| formula | system | functional | remark | segregation energy from its most stable form, which pushes one Co off its site into an interstice, in bulk CoSi2 (negative if bound) [eV] |
|---|---|---|---|---|
| interstitial boron at the (113)[1-10] Σ11 symmetric tilt grain boundary of fluorite CoSi2 | most stable interstitial site that displaces no host atom, one solute atom per 0.94 nm² | r²SCAN | not checked against measurements; it's nearly two separate defects in one place | 0.05 |